First-principles data

compound	symmetry	case	method	remark	electron effective mass [electron masses]
YScO3	P63/mmc	under biaxial strain of +3% in the (0001) plane	PBE	-	0.99
K5CuSe3	P-62m	-	PW91	-	0.26
matlockite-type LaOI	-	-	PW91	-	1.07
In5GaP6	P3m1	uniaxial strain ∥ [0001]: +0.75%	SCAN	-	0.09
InGa5P3As3	Pm	uniaxial strain ∥ [100]: -4.5%	PBEsol	-	0.17
In2Ga2Al3P7	I-4m2	uniaxial strain ∥ [001]: -3%	r²SCAN	-	0.39
HfTiBr8	P2	-	LDA	doubtful	3.14
Cd3In2GeO8	Cm	-	PW91	-	0.12